Simulation summary

We ran r²SCAN on the (10-10) surface of BiSc3(BO3)4 in R32 and found that its surface formation energy is 1.20 J/m^2. When triclinic AuMn₅Ag₆F₃₆ in P1̄ is calculated with r²SCAN+U, the site magnetic moment (max.) is 2.48 μB, the J_s is 0.19 T and the E(lowest non-FM order) − E(FM) is -14 meV per magnetic atom. When cubic Cu₃Pr₃Sb₄ in I4̄3d is calculated with HSE (remark: 4f levels left out), the calculated direct gap E_g^dir is 0.53 eV. When the (10-10) surface of HfV2 in P63/mmc is calculated with r²SCAN, the work function Φ is 3.81 eV. We ran r²SCAN+rVV10 on ScInS3 in P3m1 and found that its magnetic moment per atom is 0.00 μB per atom. When Mg2Zn22S23 in Pm is calculated with r²SCAN, the magnetic moment per atom is 0.00 μB per atom. When GeAs2O7 in P21 is calculated with r²SCAN+rVV10, the splitting between the lowest and next conduction bands at the conduction band minimum is 2.18 eV, the minimum splitting between the top two valence bands near the VBM is 0.00 eV, the hole effective mass in the lightest direction is 3.15 m₀, the m_h* along the heaviest direction is 11.02 m₀, the absolute VBM offset between spin channels is 0.00 eV and the energy separation to the next band at the valence band maximum is 0.18 eV. We ran r²SCAN on orthorhombic Sn₂Ni₃Li in Pnnm and found that its magnetic moment per atom is 0.00 μB per atom. When monoclinic Au₁₁Cu₂K₃ in P2₁/m is calculated with r²SCAN, the crystal density is 11.91 g/cm^3, the decomposition energy (negative if stable) is 38 meV per atom, the cohesive energy of the solid is 3.20 eV/atom and the total DOS at the Fermi energy is 0.22 per eV per atom. When CaPuO4 in R-3m is calculated with GGA-PBEsol, the calculated energy gap is 0.00 eV. When monoclinic MoZnMgO₅ in C2/m is calculated with r²SCAN, the heat of formation is -2.21 eV/atom. We ran r²SCAN on trigonal Al₂GaAg₂C in P3̄m1 and found that its maximum zone-center phonon frequency without the nonanalytic correction is 626 1/cm. We ran r²SCAN on PdBi2 in Pnnm and found that its crystal density is 10.86 g/cm^3, its decomposition energy (negative if stable) is 14 meV per atom, its cohesive energy of the solid is 3.09 eV/atom and its total DOS at the Fermi energy is 0.42 per eV per atom. When PdBi2 (α, C2/m) is measured, the density is 11.65 g/cm³ (X-ray density). We ran r²SCAN on a (0001)-oriented rhombohedral Zr₃HfMg₂Li₄N₈ surface in R3̄m and found that its surface formation energy is 0.52 J/m^2. When TiNb6Se13 in Pm is calculated with r²SCAN+rVV10 (remark: the magnetic order is undecided), the magnetic moment per atom is 0.15 μB per atom. We ran r²SCAN on orthorhombic Ir₅Mn₃ in Cmmm and found that its crystal density is 16.97 g/cm^3, its decomposition energy (negative if stable) is 37 meV per atom, its cohesive energy of the solid is 5.99 eV/atom and its total DOS at the Fermi energy is 0.77 per eV per atom.